Computed values

Calculations on cubic NaLaRuH6 in F-43m, No. 216 (under +2.25% shear between [001] and [110]) with LAK yield an energy relative to the unstrained cell of 0.623 meV/atom and a shear stress of 0.792 GPa. Calculations on alpha-Li2O (+0.8% equibiaxial strain in (110)) with rigid-ion Morse (force field) yield an energy relative to the unstrained cell of 0.718 meV/atom and a mean in-plane stress, positive in tension of 1.728 GPa. With r2SCAN+rVV10, we obtain for tetragonal Ga4NP2As in I-42m, No. 121 (under +3.6% shear between [110] and [001]) an energy relative to the unstrained cell of 6.067 meV/atom and a shear stress of 3.005 GPa. Calculations on trigonal Al2BAs3 in P3m1, No. 156 ((0001) plane strained biaxially by +3%, remaining dimensions unchanged) with DFT (PBEsol) yield an energy relative to the unstrained cell of 19.45 meV/atom and a mean in-plane stress, positive in tension of 4.966 GPa.